DFT results

LiAgCl2 in R3m, (11-20) surface, 8.0 Å film
functional: vdW-DF-cx
E_vac − E_VBM: 6.77 eV

W14TaMo in I-42m
functional: PBE+SOC
average DOS within approximately ±0.4 eV of the Fermi level: 0.408 states/eV per atom

BiSb3SeTe5 in Cm, neutral interstitial tellurium (Te_i), calculated in a cell of 30 atoms
functional: HSEsol
computed width of the largest electronic gap close to EF: 0.391 eV

NaHg2 in P6/mmm
functional: r²SCAN+D4+SOC
remark: doubtful
average DOS within approximately ±0.2 eV of the Fermi level: 0.397 states/eV per atom
average Fermi velocity: 7.829 10⁵ m/s